Calculations on magnesiotaaffeite-2N'2S (Mg<sub>3</sub>BeAl<sub>8</sub>O<sub>16</sub>) with DFT-r2SCAN yield a band-gap shift per unit pressure of 49.0 meV/GPa, a computed dE_g/d ln V of -10.0 eV, a computed V(∂E<sub>g</sub>^dir/∂V) of -10.0 eV and a bulk modulus of 204 GPa.

Calculations on CaCu2In5 (Immm) with DFT-r2SCAN yield a ρλ along the worst axis of 23.3 ×10⁻¹⁶ Ω m².